crystal & space group & system & functional & remark & result \\
\hline
CN & Pnnm & (010) surface, 15.8 Å film & DFT (LDA) & doubtful: it includes the strain energy of another functional's geometry & E$_{surf}$ 2.30 J/m^2 \\
hexagonal NaBeAs & P6$_3$/mmc & neutral interstitial arsenic, 54-atom supercell, referenced to the pure elements & DFT-r2SCAN & - & E$_{form}$ 1.81 eV \\
monoclinic Hf$_5$C$_4$N & C2/m & - & PET-OMat-S (machine-learned potential) & - & ΔE$_f$ -1.22 eV per atom \\
monoclinic ordered Ga$_{0.875}$Al$_{0.125}$P$_{0.375}$As$_{0.625}$ & Cm & sulfur atom occupying a phosphorus lattice site (site 3 of 3), 1 of 6 replaced & AM05 & - & calculated widest DOS gap near the Fermi level E$_F$ 0.812 eV; calculated gap between the highest occupied and lowest unoccupied levels 0.000 eV \\
tetragonal Y$_4$HfRh$_5$ & P4/mmm & - & vdW-DF3-opt1 & doubtful: it includes the strain energy of another functional's geometry & ΔE$_f$ -0.88 eV per atom \\
monoclinic BiSbSSeTe & C2/m & - & r2SCAN+D3(BJ) & - & crystal density 6.522 g/cm³; average nearest-neighbour interatomic distance 2.842 Å; lattice constant a 19.80 Å; lattice parameter b 4.123 Å; cell parameter along the c axis 7.147 Å; angle between the a and c axes of the conventional cell 96.38 deg \\
Rb2Sn2O3 & R-3m & Bi substituting for Sn, 25% Bi & B3LYP & doubtful: the moment doesn't fit the electron count, so bands are partly filled on this k-mesh & calculated widest DOS gap near the Fermi level E$_F$ 1.206 eV; calculated gap between the highest occupied and lowest unoccupied levels 0.000 eV; net μ$_{spin}$ per cell 0.556 Bohr magnetons; largest local magnetic moment (spin contribution) 0.103 Bohr magnetons \\
TaNb2Ge2 & P4/mbm & As substituting for Ge, 1 in 12 & DFT-PBEsol & - & energy of substitution 0.21 eV \\
monoclinic LiAuS$_2$ & C2/m & phosphorus atom occupying a sulfur lattice site, 12.5% P substitution & DFT-HSE06 & - & calculated gap between the highest occupied and lowest unoccupied levels 0.000 eV \\
monoclinic In$_3$NP$_2$ & Cm & neutral nitrogen-site vacancy (site 1 of 2), 36-atom supercell, referenced to the pure elements & DFT-r2SCAN & - & E$_{form}$ 1.15 eV \\
TaVGe & Pnma & (010) surface, 6.8 Å film & DFT-r2SCAN & - & WF 4.21 eV \\
tetragonal Ru$_3$PtGeSi$_3$ & P4mm & (110)-oriented surface, slab thickness = 6.3 Å & r2SCAN+SOC & doubtful: it includes the strain energy of another functional's geometry & E$_{surf}$ 1.02 J/m^2 \\
orthorhombic MgCd$_2$Se$_3$ & Imm2 & (010)-oriented surface, slab thickness = 19.2 Å & DFT-HSE06 & - & E$_{surf}$ 0.33 J/m^2 \\
cubic Mg$_2$Sc$_6$CO & Fm$\bar{3}$m & neutral oxygen-site vacancy, 40-atom supercell, referenced to the pure elements & MACE-MPA-0 (machine-learned potential) & - & E$_{form}$ 6.60 eV \\
tetragonal Mg$_4$ScZn$_5$ & P4/mmm & - & DFT (LDA) & doubtful: it includes the strain energy of another functional's geometry & ΔE$_f$ -0.11 eV per atom \\
orthorhombic Y$_3$Co & Pnma & (001)-oriented surface, slab thickness = 12.3 Å & DFT-r2SCAN & - & E$_{surf}$ 1.19 J/m^2 \\
hexagonal Y$_3$ZnGa$_3$Ge$_2$ & P$\bar{6}$2m & (10$\bar{1}$0)-oriented surface, slab thickness = 12.2 Å & r2SCAN+SOC & - & D(E) averaged from about 0.2 eV below to about 0.2 eV above E$_F$ 0.342 states/eV per atom \\
orthorhombic TiRu$_4$Ge$_3$ & Pmmm & - & DFT-r2SCAN & - & bulk modulus K 238 GPa \\
monoclinic KLiCdO$_2$ & C2/m & - & DFT-PBEsol & - & calculated bandgap energy 1.29 eV \\
Hf9In2Al & P4/mmm & neutral H interstitial, 24-atom cell, from the pure elements & optB88-vdW & doubtful: it includes the strain energy of another functional's geometry & E$_{form}$ -0.54 eV \\
monoclinic BaPdIn & C2/m & (001)-oriented surface, slab thickness = 17.1 Å & DFT-r2SCAN & - & average nearest-neighbour interatomic distance 2.810 Å; vertical distance between the film's topmost and bottommost nuclei 15.46 Å; minimum interatomic distance 2.701 Å \\
rhombohedral CoNiCu$_2$ & R3m & (11$\bar{2}$0)-oriented surface, slab thickness = 7.4 Å & DFT-r2SCAN & - & D(E) averaged from about 0.2 eV below to about 0.2 eV above E$_F$ 0.572 states/eV per atom; degree of spin polarisation around E$_F$ -42.59 %; largest local magnetic moment (spin contribution) 2.122 Bohr magnetons \\
monoclinic ScSb$_5$Se$_6$Te$_3$ & Cm & atomically thin sheet, 2 monolayers & HSE06+D3 & - & calculated bandgap energy 0.51 eV \\
monoclinic lanthanum oxyorthosilicate (La$_2$SiO$_5$) & P2$_1$/c & yttrium atom occupying a lanthanum lattice site (8-fold site), 1 of 8 replaced & MACE-MPA-0+D3(BJ) (machine-learned potential) & - & energy of substitution 0.32 eV \\
YFeAl4 & Pmma & - & DFT-HSE06 & - & D(E) averaged from about 0.4 eV below to about 0.4 eV above E$_F$ 0.330 states/eV per atom \\
hexagonal V$_4$AuCuC$_2$ & P$\bar{6}$m2 & - & DFT-r2SCAN & - & lattice constant a 2.901 Å; cell parameter along the c axis 13.01 Å \\
Ga3BN2As2 & Cm & neutral Ga vacancy (site 2 of 3), 32-atom cell & DFT-PBEsol & - & D(E) averaged from about 0.4 eV below to about 0.4 eV above E$_F$ 0.193 states/eV per atom \\
cubic PdCuAl$_2$ & Fm$\bar{3}$m & (110)-oriented surface, slab thickness = 6.4 Å & DFT-r2SCAN & - & E$_{surf}$ 1.25 J/m^2 \\
TiSi3TaC5 & P3m1 & neutral Li interstitial, 40-atom cell, from the pure elements & DFT-r2SCAN & - & E$_{form}$ 0.61 eV \\
tetragonal Au$_5$Ag$_4$Zn$_4$ & I4/m & - & PET-OMat-S (machine-learned potential) & - & bulk modulus K 104 GPa \\
orthorhombic Tl$_2$AlF$_5$ & Cmcm & lead atom occupying a thallium lattice site, 1 of 8 replaced & DFT-HSE06 & - & calculated widest DOS gap near the Fermi level E$_F$ 3.349 eV; calculated gap between the highest occupied and lowest unoccupied levels 1.239 eV; net μ$_{spin}$ per cell 1 Bohr magnetons; largest local magnetic moment (spin contribution) 0.186 Bohr magnetons \\
CaBi2RuO6 & R3 & neutral Ca-on-Bi antisite (site 2 of 2), 30-atom cell, from the pure elements & DFT-r2SCAN & - & E$_{form}$ -4.66 eV \\